Q: What does HSE06 ΔSCF on r2SCAN+rVV10 geometries give for an O atom (bonded to C, and to Hf of the surface) of intact adsorbed Mo(CO)6 on fluorinated monoclinic HfO<sub>2</sub>(-111) with a surface F density of 18.3 × 10¹⁴ cm⁻² (coverage 0.76 per nm²) (remark: its lab check passed, but had no case like this; the surface is metastable, as it has a lower form; a bond of the surface opens)?
A: The O 1s binding energy (referenced to the vacuum level of the adsorbate-free surface, calibrated to one measured line) is 539.72 eV and the O 1s binding energy shift relative to the substrate peak is 1.77 eV.

Q: What does r2SCAN ΔSCF on r2SCAN+rVV10 geometries give for an O atom (bonded to C; O-C 1.15 Å; one of 2 alike) of intact adsorbed Co(CO)3(NO) on bare NiAl(110) surface (coverage 1.08 per nm²) (remark: its lab check passed, but had no case like this)?
A: The O 1s BE (vs. E<sub>F</sub>, one-point calibration to experiment) is 532.46 eV.

Task: estimate the HSE06 ΔSCF on r2SCAN+rVV10 geometries result for a surface O atom (bonded to H and Si, and to Hf of the adsorbate; level with the adsorbate-free surface's top heavy atom) beside the adsorbed product of the step O-Hf(NEtMe)3* + O3 → O-Hf(NEtMe)2(NMeCHMe-OOOH)* (earlier: Hf(NEtMe)4 binds at O-H and loses NEtMe as HNEtMe) on OH-terminated α-cristobalite SiO<sub>2</sub>(101) bearing 4.9 single Si–OH groups per square nanometer (coverage 0.61 per nm²) (remark: its lab check passed, but had no case like this; the product may have lower forms).
Answer: O 1s binding energy (referenced to the vacuum level of the adsorbate-free surface, calibrated to one measured line) 538.90 eV and O 1s binding energy shift relative to the substrate peak 0.94 eV

Q: What does HSE06 ΔSCF on r2SCAN+rVV10 geometries give for a surface O atom (bonded to 3 Zn, and to Hf of the adsorbate; 0.1 Å below the adsorbate-free surface's top heavy atom) beside the adsorbed product of the step Hf(NMe2)4 → Hf(NMe2)3* + NMe2* on clean wurtzite ZnO(10-10) (coverage 0.75 per nm²) (remark: its lab check passed, but had no case like this; the product may have lower forms)?
A: The O 1s binding energy (referenced to the vacuum level of the adsorbate-free surface, calibrated to one measured line) is 535.29 eV and the O 1s binding energy shift relative to the substrate peak is -0.08 eV.

Q: What does RPBE ΔSCF on r2SCAN+rVV10 geometries give for an O atom (bonded to C, and to Ru of the surface) of intact adsorbed COS on Ru(0001)-(2×2) with 0.25 ML of O in hcp sites (coverage 0.99 per nm²) (remark: its lab check passed, but had no case like this; partly dissociated, with a bond stretched by over 18%; at best metastable, as a reacted form is lower)?
A: The O 1s BE (vs. E<sub>F</sub>, one-point calibration to experiment) is 530.55 eV.

Q: What does HSE06 ΔSCF on r2SCAN+rVV10 geometries give for an O atom (bonded to H and C, and to Zn of the surface; donating an H bond to O) of intact adsorbed iPrOH on pristine surface of amorphous InGaZnO<sub>4</sub> (coverage 0.86 per nm²) (remark: its lab check passed, but had no case like this; one small patch, and a learned potential made the glass)?
A: The O 1s binding energy (referenced to the vacuum level of the adsorbate-free surface, calibrated to one measured line) is 538.74 eV and the O 1s binding energy shift relative to the substrate peak is 2.69 eV.

Task: estimate the HSE06 ΔSCF on r2SCAN+rVV10 geometries result for a surface O atom (bonded to H and Al, and to Si of the adsorbate; donating an H bond to Cl; 0.5 Å below the adsorbate-free surface's top heavy atom) beside reacted SiMe2Cl2 (split into C2H6ClSi (on O) and Cl (with no bond to the surface)) on amorphous Al<sub>2</sub>O<sub>3</sub> bearing 7.2 OH groups per square nanometer (coverage 0.90 per nm²) (remark: its lab check passed, but had no case like this; one small patch, and a learned potential made the glass; the surface is metastable, as it has a lower form; other products may be lower).
Answer: O 1s binding energy (referenced to the vacuum level of the adsorbate-free surface, calibrated to one measured line) 538.08 eV and O 1s binding energy shift relative to the substrate peak 2.09 eV

Task: estimate the PBEsol ΔSCF on r2SCAN geometries result for the mean line of the regular O atoms 3 to 5.5 Å from the metal in the amorphous Al2O3 in a stack of amorphous Al<sub>2</sub>O<sub>3</sub> film between (110)-oriented molybdenum electrodes (remark: one small model of the interface; the stack has a lower, rebuilt form; the oxide's binding energies are probably too high).
Answer: O 1s BE (vs. E<sub>F</sub>, calibrated to one measured line) 531.56 eV

Q: What does PBEsol ΔSCF on r2SCAN+rVV10 geometries give for an O atom (bonded to H and O) of intact adsorbed H2O2 on bare NiSi(010), in the setting Pnma, whose b is the shortest axis (coverage 0.89 per nm²) (remark: its lab check passed, but had no case like this; the thin slab distorts; the surface is metastable, as it has a lower form; at best metastable, as a reacted form is lower)?
A: The O 1s BE (vs. E<sub>F</sub>, one-point calibration to experiment) is 531.70 eV.

Q: What does PBEsol ΔSCF on r2SCAN+rVV10 geometries give for a surface O atom (bonded to 3 Mo, and to Al of the adsorbate; 0.2 Å above the adsorbate-free surface's top heavy atom) beside intact adsorbed AlMe2Cl on Mo(110)-(2×1) with 0.5 ML of O in threefold hollow sites (coverage 0.89 per nm²) (remark: its lab check passed, but had no case like this; at best metastable, as a reacted form is lower)?
A: The O 1s BE (vs. E<sub>F</sub>, one-point calibration to experiment) is 531.21 eV.

Task: estimate the PBEsol ΔSCF on r2SCAN+rVV10 geometries result for an O atom (bonded to C, and to 2 W of the surface) of intact adsorbed CO2 on adsorbate-free W (110) facet (coverage 0.88 per nm²) (remark: its lab check passed, but had no case like this; at best metastable, as a reacted form is lower).
Answer: O 1s BE (vs. E<sub>F</sub>, one-point calibration to experiment) 531.53 eV

Task: estimate the RPBE ΔSCF on r2SCAN+rVV10 geometries result for an O atom (bonded to H and C, and to Ti of the surface; donating an H bond to N) of intact adsorbed iPrOH on bare TiN(100) surface (coverage 0.86 per nm²) (remark: its lab check passed, but had no case like this; the hole is probably overscreened in this small cell).
Answer: O 1s BE (vs. E<sub>F</sub>, one-point calibration to experiment) 534.09 eV

Task: estimate the HSE06 ΔSCF on r2SCAN+rVV10 geometries result for a surface O atom (bonded to 3 Zr; 1.8 Å below the surface's top heavy atom; one of 4 alike) of hydroxylated monoclinic ZrO2(001), with 7.5 bridging OH per nm² (remark: its lab check passed, but had no case like this).
Answer: vacuum-referenced O 1s core-level binding energy calibrated against one experimental peak 534.95 eV and O 1s binding energy shift relative to the substrate peak -0.10 eV

Q: What does r2SCAN ΔSCF give for an O atom (bonded to 1 Ti at 1.92 Å and 2 Zr at 2.01 to 2.07 Å; 1.9 Å into the orthorhombic Hf0.5Zr0.5O2 from the electrode's outer plane that the polarization points away from) in a stack of TiN(111)/orthorhombic Hf<sub>0.5</sub>Zr<sub>0.5</sub>O<sub>2</sub>/TiN(111) stack with 5.6 additional O atoms per nm² (remark: atoms' shifts narrowly missed their lab check; one small model of the interface; the oxide has a head-to-head domain wall; the oxide's binding energies are probably too high)?
A: The O 1s BE (vs. E<sub>F</sub>, calibrated to one measured line) is 530.33 eV.

Task: estimate the HSE06 ΔSCF on r2SCAN+rVV10 geometries result for a surface O atom (bonded to H and Ti, and to Zn of the adsorbate; donating an H bond to O; 0.1 Å below the adsorbate-free surface's top heavy atom) beside the adsorbed product of the step O-H* + ZnEt2 → O-ZnEt* + C2H6 on hydroxylated anatase TiO2(001), with 4.7 terminal OH per nm² (coverage 0.78 per nm²) (remark: its lab check passed, but had no case like this; the real surface's full reconstruction is left out; the product may have lower forms).
Answer: O 1s binding energy (referenced to the vacuum level of the adsorbate-free surface, calibrated to one measured line) 536.60 eV and O 1s binding energy shift relative to the substrate peak 0.85 eV

Q: What does r2SCAN ΔSCF on r2SCAN+rVV10 geometries give for a surface O atom (bonded to H and Si, and to Mo of the adsorbate; donating an H bond to O; level with the adsorbate-free surface's top heavy atom) beside intact adsorbed MoO2Cl2 on dimerized Si(100) (2×1) fully covered by OH/H pairs, one per dimer, with the OH groups in line along one side of the row (coverage 0.85 per nm²) (remark: its lab check passed, but had no case like this; at best metastable, as a reacted form is lower)?
A: The O 1s binding energy (referenced to the vacuum level of the adsorbate-free surface, calibrated to one measured line) is 537.28 eV.